DFT results

According to optB88-vdW//rev-vdW-DF2, the reaction Mo(PhMe)2(g) + 28/3 O3(g) → Mo(s) + 14 CO2(g) + 8 H2(g) (remark: this method missed its lab check, putting depositions too far uphill) has an electronic energy of reaction of -68.35 eV, a Δ<sub>r</sub>G at 200 °C, p<sub>i</sub> = 1 bar for every gas of -76.42 eV, a Δ<sub>r</sub>G at 300 °C, p<sub>i</sub> = 1 bar for every gas of -77.90 eV and a Δ<sub>r</sub>G at 400 °C, p<sub>i</sub> = 1 bar for every gas of -79.38 eV.
At the PBEsol on r2SCAN+rVV10 geometries level, Mg/Ta-substituted SrHfO<sub>3</sub> in the perovskite structure (1 Hf-site Mg and 2 Hf-site Ta per 8 f.u.) (lowest arrangement found, stress-free, space group P-1, pseudocubic axes a ≤ b ≤ c) (remark: not checked against measurements) shows a ⟨Z*<sub>aa</sub>⟩ of O of -2.72 e, an average O Born charge Z* parallel to b of -2.69 e and an average Born effective charge of O along the c axis of -2.70 e.
At the r2SCAN-D4/SMD//B3LYP-D4 level, the aqueous GeH(GeH<sub>3</sub>)<sub>2</sub>-H + OH⁻ reaction (Ge–H scission in a cluster model of Ge) (3 further explicit waters, etchant at 1 mol/L, an alternative to the lowest path found, direct path with no adduct) (remark: this method missed its lab check; ωB97M-V's barriers for Ge and SiGe are far above those from measured etch rates) shows a free energy of activation ΔG<sub>act</sub> (25 °C, max. rise from reactants or any prior minimum) of 119.8 kJ mol⁻¹.
According to vdW-DF2, CF<sub>2</sub> adsorbed on TiN(111) with a full monolayer of O at the next N lattice sites and 1/3 ML H bonded to the O (coverage 1.08 per nm², reacted: CHF2 (with H from the surface, on O)) (remark: not checked against measurements; an idealized termination; other products may be lower) has a reactive chemisorption energy, gas-phase reference (negative = exothermic) of -2.33 eV.
At the PBEsol level, the band of the wag of CH2 bonded to two C (one mode per cell) at the reacting site after the step N-H* + Si(nPr)Cl3 → N-Si(nPr)Cl2* + HCl on (0001)-oriented β-Si<sub>3</sub>N<sub>4</sub> with 6.0 NH<sub>2</sub> and 6.0 NH surface species per nm² (1.5 nm² cell) (remark: not checked against measurements; the product may have lower forms) shows an infrared intensity per cell for polarization perpendicular to the surface of 1.2 km/mol.
According to CCSD(T)//ωB97X-D3(BJ), the dissociative (e,2e) reaction of gas-phase GeBr<sub>4</sub> leading to neutral GeBr<sub>3</sub> and the Br⁺ ion (remark: not checked against measurements) has a 0 K thermochemical limit for the reaction of 14.76 eV.
According to DD-PBE0 on HSE06 geometries, a substitutional selenium impurity at the oxygen site in indium gallium zinc oxide [P2/m] (Ga and Zn ordered in rows, charge +3, spin 1/2, on the O site with 1 Ga and 3 In at a mean 2.15 Å, about C1 symmetry, nucleus: In with 6 O at 2.15 to 2.27 Å, 3.2 Å from the atom with the most spin) (remark: this charge is never the stable one) has a NQCC of ¹¹⁵In of 196 MHz and a N↑ − N↓ in the atom's Voronoi cell of -0.003 electrons.
According to harmonic transition-state theory on RPBE//rev-vdW-DF2, the formation of Al(N(CH<sub>3</sub>)<sub>2</sub>)2Cl* and ScCl<sub>2</sub>* from Al(N(CH<sub>3</sub>)<sub>2</sub>)2* and ScCl<sub>3</sub>* on the Al/Sc termination of Al<sub>3</sub>Sc(111) has a common logarithm of the rate constant of the forward reaction in s⁻¹ per site, at 200 °C and unit coverages of 0.3, a common logarithm of the rate constant of the forward reaction in s⁻¹ per site, at 300 °C and unit coverages of 2.3, a common logarithm of the rate constant of the forward reaction in s⁻¹ per site, at 400 °C and unit coverages of 3.8 and a lg(k<sub>rev</sub>/s⁻¹) at 300 °C, site-normalised, unit coverages of 11.6.
At the DD-RSH-CAM level, Rh on Al's site in alpha-Al2O3 [R-3c] (remark: a further charge may be stable; the carriers may be the host's own; a charge may not be stable) shows a q<sub>max</sub> (stable charge states) of 4 e.
At the r2SCAN level, wurtzite-structure ZnO containing 16.7 at.% sodium and 16.7 at.% gallium relative to total cations (stress-free, one quasi-random Zn32Na8Ga8O48 cell, single domain) (remark: the same calculation in r2SCAN+rVV10 missed its lab check) shows a piezoelectric coefficient d<sub>33</sub> of 13.6 pm/V, a piezoelectric coefficient d<sub>31</sub> of -6.4 pm/V, a piezoelectric coefficient d<sub>15</sub> of -12.2 pm/V and an effective piezoelectric coefficient d33,f of a clamped film along c of 6.86 pm/V.
At the harmonic transition-state theory on optB88-vdW//rev-vdW-DF2 level, Rh(CH<sub>2</sub>CHCH)(CO)<sub>2</sub>* → Rh(CO)<sub>2</sub>* + CH<sub>2</sub>CHCH* on Rh(111) precovered with 9.9 O atoms/nm² (1.01 nm² cell) (remark: the same calculation in rev-vdW-DF2 missed its lab check on clean surfaces' barriers; the layer rearranges into a higher form than its reference, and a lower one may exist; the search may have missed a lower arrangement of the layer) shows a log10(k<sub>f</sub>/s⁻¹) at 200 °C of -0.4, a log10(k<sub>f</sub>/s⁻¹) at 300 °C of 2.1, a log10(k<sub>f</sub>/s⁻¹) at 400 °C of 4.0 and a lg(k<sub>rev</sub>/s⁻¹) at 300 °C, site-normalised, unit coverages of 0.8.
According to r2SCAN, polar orthorhombic ZrO<sub>2</sub> doped with 12.5% Ce (cation-site basis), dopant-ordered by filling adjacent cation planes perpendicular to the Pca2_1 c axis in turn (stress-free, Zr28Ce4O64 cell) (remark: not checked against measurements) has a Hill-averaged bulk modulus of 200 GPa and a Hill shear modulus, G<sub>H</sub> of 96 GPa.
According to ωB97M-V//ωB97X-D3(BJ), the gas-phase dissociation RuI(CO)4 → Ru(CO)4 + I (remark: not checked against measurements) has a bond strength (BDE, 0 K) of 1.94 eV.
According to r2SCAN, a peroxy linkage formed by self-trapped holes (charge state +2) in an amorphous oxide of Ga and Zn in the atomic ratio 1:2 (on atoms within a few Å of an O site at the top of the valence band, originally bonded to Zn at 1.89 Å, Zn at 1.94 Å, Zn at 1.96 Å, Zn at 1.97 Å) (remark: a learned potential made the glass; not checked against measurements, and a related check on crystals missed; one site in one model; the holes would rather be in the valence band) has an E<sub>CBM</sub> - E(0/+2) of 2.15 eV and an E(0/+2) - E<sub>VBM</sub> of -0.61 eV.
According to PBEsol, the band of the bend of NH bonded to three Al (the higher in wavenumber of 2 such; 2 modes per cell) at the reacting site before the step N-H* + SiMe3(NMe2) → N-SiMe3* + HNMe2 on AlN(10-10) with 1 ML NH<sub>2</sub> atop surface Al and 1 ML H atop surface N (one per site) (0.9 nm² cell) (remark: not checked against measurements; rough, from few k-points) has an in-plane IR intensity per cell (x + y) of 270 km/mol.
At the r2SCAN+rVV10 level, the reaction B-C + H2 → B-H + H-C of one molecule with one B-C bond in H-containing amorphous SiBCN (8 at.% H, simulated as Si<sub>28</sub>B<sub>24</sub>N<sub>54</sub>C<sub>8</sub>H<sub>10</sub>) (at one 1.64 Å bond picked for a low transition state, with the attacked B bonded to 1 N and 2 C, and the leaving C to 2 B and 2 Si at angles of 91°, 117° and 121° to the bond) (remark: not checked against measurements; the glass is a bond-switching model; this glass's gap and easiest reactions may be those of defects) shows an energy of the molecular precursor state relative to the gas-phase molecule plus the empty glass of -0.16 eV.
According to HSE06 ΔSCF on r2SCAN geometries, an In atom (with a share of the trapped electrons; neighbours O at 2.14 and 2.43 Å; nearest metal Ga at 3.01 Å; 2.57 Å from the defect) at interstitial H (charge -1; as a hydroxyl; nearest metals Ga at 2.4 Å, Ga at 2.4 Å, In at 2.6 Å, In at 2.6 Å and Ga at 3.0 Å) in amorphous In-Ga-Zn-O (In:Ga:Zn = 1:3:2) (remark: not checked against measurements; a learned potential made the glass; it may ionize in a larger cell; metals trap two of the electrons, and in HSE06 such forms are almost never as stable as charge +1; without the cell's charged background, about 0.2 eV higher per unit of positive charge) has an In 3d XPS binding energy shift vs. the mean over In atoms in the defect-free film of -0.64 eV.
At the scalar-relativistic r2SCAN level, a neutral Ar atom interacting with a second neutral Ar atom in vacuum (lowest electronic state found, spin-unrestricted) shows an expectation value of S² at a separation of 1.6 Å of 0.00, an expectation value of S² at a separation of 1.8 Å of 0.00, an expectation value of S² at a separation of 2 Å of 0.00, an expectation value of S² at a separation of 2.2 Å of 0.00, an expectation value of S² at a separation of 2.4 Å of 0.00 and an expectation value of S² at a separation of 2.6 Å of 0.00.
According to r2SCAN+rVV10//rev-vdW-DF2, adsorbed CH<sub>3</sub>CH(CH<sub>3</sub>)OH on Al-terminated Al<sub>3</sub>Ti(110) (remark: the same calculation in rev-vdW-DF2 missed its lab check on binding energies) has a G<sub>ads</sub> (harmonic), 10 Pa, 200 °C of 0.32 eV, a G<sub>ads</sub> (harmonic), 10 Pa, 300 °C of 0.56 eV and a G<sub>ads</sub> (harmonic), 10 Pa, 400 °C of 0.80 eV.
At the ωB97M-V/SMD//B3LYP-D4 level, Si–Sn bond cleavage in SiH<sub>2</sub>(OH)-SnH<sub>3</sub> (a cluster model of SiGeSn) by HF in aqueous solution (3 further explicit waters, etchant at 1 mol/L, associative path) (remark: this method missed its lab check) shows a free energy of the pre-reaction complex with respect to the isolated reactants at 25 °C of 23.0 kJ mol⁻¹, a ΔG of the first intermediate (adduct) vs. separated reactants at 25 °C of 55.9 kJ mol⁻¹, a relative free energy at 25 °C of the adduct formed as the second intermediate, with the sum of the isolated reactants set to zero of 8.0 kJ mol⁻¹, a ΔG(TS3, Si–Sn cleavage + H transfer) vs. separated reactants at 25 °C of 41.3 kJ mol⁻¹, a Gibbs energy at 25 °C of the third reaction intermediate (bond broken, new group bonded to the center) minus that of the separated reactants of 19.7 kJ mol⁻¹ and a ΔG(TS4) vs. separated reactants (H transfer, 25 °C) of 23.7 kJ mol⁻¹.
At the r2SCAN+rVV10 level, NO on clean NiAl(110) (coverage 1.08 per nm², intact) shows a deformation energy of the surface of 0.68 eV, an adsorbate distortion energy of 2.17 eV, an interaction energy of adsorbate and substrate frozen in their adsorbed geometries of -4.90 eV, a dispersion component of the adsorption energy from the nonlocal correlation functional of -0.18 eV, a ΔZPE_ads of 0.04 eV and a highest harmonic ν̃ of the adsorbate of 874 cm⁻¹.
At the HSE06 on r2SCAN+rVV10 geometries level, the tetragonal (P42/nmc) phase of ZrO<sub>2</sub> doped with Ba on 3.12% of cation sites, with 1.56% of the O sites vacant for charge compensation (clamped to the polar phase's (111) plane at +2% biaxial strain, in its own lowest orientation, one quasi-random Zr31BaO63 cell) (remark: not checked against measurements; the tetragonal cell is distorted, and is tetragonal only on average) shows a highest occupied state relative to that of the polar Pca2_1 film (anion alignment) of 0.18 eV and a ΔE<sub>C</sub> relative to the polar Pca21 film (aligned at the anions) of 0.04 eV.
At the TASK on r2SCAN geometries level, the P63mc phase of ZnO incorporating 1.2×10²¹ Br atoms per cm³ in place of 2.78% of its O atoms (periodic array of neutral dopants, at the undoped r2SCAN lattice, no spin-orbit coupling) (remark: not checked against measurements) shows an E<sub>F</sub> − E<sub>C</sub> (rigid-band approximation, undoped host at the same electron concentration) of 1.139 eV and a rigid-band density of states at the Fermi level of the undoped host at the same electron concentration of 2e+21 per eV per cm³.
According to optB88-vdW//rev-vdW-DF2, the loss of one H atom from adsorbed C<sub>2</sub>H<sub>4</sub> to the Ru(10-15) surface, leaving CH<sub>2</sub>CH* and H* (remark: the same calculation in rev-vdW-DF2 missed its lab check) has an E<sub>a</sub> from the adsorbed reactant of 0.54 eV and an energy of the activated complex relative to the reactant in the gas phase of -1.17 eV.
At the r2SCAN level, molybdenum interstitial in amorphous Ta<sub>2</sub>O<sub>5</sub> (charge 0, mean over cells) (remark: not checked against measurements; a learned potential made the glass; charge or spin leaves the guest in some cells; a saddle is unconfirmed; an electronic state is unsure) shows a migration barrier over 10 Å from the lowest-energy site of 2.08 eV.
At the PBE0-D3(BJ)//ωB97X-D3(BJ) level, electron-impact ion-pair formation from gas-phase C<sub>2</sub>H<sub>5</sub>I yielding CH<sub>2</sub>I⁺ and CH<sub>3</sub>⁻ (parent molecule: iodoethane) (remark: not checked against measurements) shows a 0 K thermochemical limit for the reaction of 12.26 eV.
At the ωB97M(2)//PBE0-D3(BJ) level, the gas-phase reaction GaBr3(py) → GaBr3 + pyridine (py: pyridine) (remark: this method missed its lab check) shows an enthalpy of bond dissociation at 298 K of 140.2 kJ mol⁻¹.
At the ωB97M-V/C-PCM//B3LYP-D4 level, the aqueous cleavage of the Sn-O bond of Sn(CH3)(OH)2-OSn(OH)2CH3 (a cluster model of a tin-oxo resist) by HF2⁻ with NH4⁺ (3 further explicit waters, etchant at 1 mol/L, its parts already together, a path on which the metal first binds the new group) (remark: this method missed its lab check; includes the metal's uptake of water; the metal may hold too few waters; forms with a further bridge, which can be much lower, were left out) shows a free energy of the pre-reaction complex with respect to the isolated reactants at 25 °C of -7.5 kJ mol⁻¹, a free energy of the Sn–F bond-forming transition state TS1 relative to the isolated reactants at 25 °C of 2.1 kJ mol⁻¹, a Gibbs free energy of the first intermediate (bond intact, new non-water ligand on the metal) relative to the separated reactants at 25 °C of -50.5 kJ mol⁻¹, a ΔG‡(TS2) with respect to the separated reactants for Sn–F bond formation at 25 °C of -6.0 kJ mol⁻¹, a relative free energy of the bond-intact second intermediate bearing a new non-aqua ligand on the metal (25 °C, sum of isolated reactants set to zero) of -50.2 kJ mol⁻¹ and a Gibbs free energy change at 25 °C from the separated reactants to the third transition state (2 H transfers) of -17.3 kJ mol⁻¹.
At the binary-encounter-Bethe (BEB) theory on Hartree-Fock orbitals with an ωB97M-V threshold level, gaseous SeOF (name: fluorooxoselenium) (remark: not checked against measurements) shows a total cross section for ionization by electron impact at 12 eV of 0.126 Å², a total cross section for ionization by electron impact at 15 eV of 0.457 Å², a total cross section for ionization by electron impact at 20 eV of 1.30 Å², a total cross section for ionization by electron impact at 30 eV of 2.97 Å², a total cross section for ionization by electron impact at 50 eV of 4.63 Å² and a total cross section for ionization by electron impact at 70 eV of 5.21 Å².
At the HSE06 + a hydrogenic model with r2SCAN's band mass level, a substitutional hafnium impurity at the gallium site in β-gallium sesquioxide [C2/m] (on the 4i site with 6 O neighbours at a mean 2.00 Å) (remark: spin-orbit coupling matters here, and is left out; less sure for a partly filled d or f shell; the host's gap may be too narrow; this method missed its lab check) shows an E(0/+1) - E<sub>VBM</sub> of 4.19 eV and an E<sub>CBM</sub> - E(0/+1) of 0.03 eV.
At the PBEsol on r2SCAN+rVV10 geometries level, the Sr<sub>5</sub>Ti<sub>4</sub>O<sub>13</sub> member of the Ruddlesden-Popper homologous series ((001) film at -3% biaxial strain, space group Ccce, the ideal Ruddlesden-Popper cell's axes a ≤ b) (remark: not checked against measurements) shows a ⟨Z*<sub>aa</sub>⟩ of Sr of 2.46 e, an average Sr Born charge Z* parallel to b of 2.46 e, an average Born effective charge of Sr along the c axis of 2.67 e, a ⟨Z*<sub>aa</sub>⟩ of Ti of 7.39 e, an average Ti Born charge Z* parallel to b of 7.39 e and an average Born effective charge of Ti along the c axis of 5.95 e.
According to r2SCAN-D4/SMD//B3LYP-D4, the reaction of the F⁻ anion with Si(OH)<sub>3</sub>–OSi(OH)<sub>3</sub> (model compound for SiO<sub>2</sub>) that cleaves the Si–O linkage in water (no further explicit waters, etchant at 1 mol/L, associative path) (remark: this method missed its lab check; with so few waters the separated reactants lie too high, so the etchant seems too reactive) has a free energy of activation ΔG<sub>act</sub> (25 °C, max. rise from reactants or any prior minimum) of 44.5 kJ mol⁻¹ and a decadic logarithm of the Eyring–Polanyi rate per bond in s⁻¹ at 25 °C with etchant at 1 mol dm⁻³ of 5.0.